First-principles data

[PET-OMAD-S (machine-learned potential)] rhombohedral Zn3HgS3Se in R3m: atomic volume = 21.4 A^3/atom
[rVV10] rhombohedral In3Te4 in R-3m, +0.5% isotropic strain within the (0001) plane: atomic volume = 32.5 A^3/atom
[rev-vdW-DF2] orthorhombic Cd3SSeTe in Imm2: atomic volume = 30.2 A^3/atom
[r2SCAN+D3(BJ)-ATM] Si2CGe in P-4m2, at 2.5 GPa: atomic volume = 14.6 A^3/atom